Compound & Space group & Case & Functional & Remark & Result \\
\hline
HfMnInS$_3$ & Cmcm, orthorhombic & neutral V$_{\mathrm{Mn}}$, periodic cell with 36 atoms & PBEsol & not the ground state & density of states within about 0.4 eV of the Fermi energy 0.372 states/eV per atom; spin polarization near the Fermi level -40.12 %; net spin magnetization integrated over the cell 18.23 μB; largest atomic spin magnetic moment 3.276 μB \\
MgTiRh$_4$Zn$_2$ & P4/mmm, tetragonal & neutral Rh$_{\mathrm{Mg}}$, periodic cell with 32 atoms & r2SCAN & - & density of states within about 0.4 eV of the Fermi energy 0.488 states/eV per atom \\
Cu$_2$GeSTe$_2$ & Cm, monoclinic & - & HSE06 & - & density of states within about 0.4 eV of the Fermi energy 0.184 states/eV per atom \\
Ca3IrIn3Ge2 & P31m & - & HSE06 & - & density of states within about 0.4 eV of the Fermi energy 0.431 states/eV per atom \\